Calculated properties

HSE06 gives the Fe_Cu defect in cubic Cu2LiSi in Fm-3m, No. 225 (1 in 16) a substitution energy of 0.42 eV.
HSE06 predicts that trigonal TiWSi3C5 in P3m1, No. 156 has a density of states within about 0.4 eV of the Fermi energy of 0.228 states/eV per atom.
PBEsol predicts that Ag substituting for Ca in Ca3N2 in R-3c (1 in 18) has a substitution energy of 3.02 eV.
EAM (force field) gives a (101)-oriented surface of tetragonal Pt5Co in P4/mmm, No. 123 (10.6 Å film) a γ_surf of 2.56 J m-2.
r²SCAN gives a neutral Au vacancy in Ti4AuInN2 in P-6m2 (32-atom cell, from the pure elements) a formation enthalpy of 2.18 eV.
HSE06 predicts that a (110)-oriented surface of orthorhombic SnAg4Au in Amm2, No. 38 (7.7 Å film) (remark: doubtful: it includes the strain energy of another functional's geometry) has a γ_surf of 0.61 J m-2.
r²SCAN gives the Sn_Cd defect in chalcopyrite CdGeAs2 (1 in 8) a length of lattice vector a of 6.028 Å, a lattice constant c of 11.35 Å, a mean dopant–neighbour distance over the 4 closest atoms of 2.700 Å and a relative variation of the volume per atom of 1.886 %.
HSEsol gives the (110) surface of V4Mo5 in I4/mmm (19.4 Å film) a theoretical bandgap of 0.00 eV.
HSE06 gives the Al_Hg defect (next to 1 S and 3 Se) in rhombohedral Hg3CdS3Se in R3m, No. 160 (1 in 12) a theoretical widest DOS gap near the Fermi level EF of 0.621 eV and a theoretical energy of the lowest unoccupied state relative to the highest occupied state of 0.000 eV.
r2SCAN+D4 gives monoclinic Cu2Ag5 in C2/m, No. 12 (remark: doubtful: it includes the strain energy of another functional's geometry) a ΔEf of 0.07 eV per atom.
vdW-DF-cx gives a (10-10)-oriented surface of hexagonal CoIrTa in P6_3/mmc, No. 194 (7.3 Å film) a theoretical bandgap of 0.00 eV.
HSE06 gives a (010)-oriented surface of orthorhombic Ga2Zn2Cu7 in Imm2, No. 44 (10.8 Å film) a density of states within about 0.2 eV of the Fermi energy of 0.232 states/eV per atom.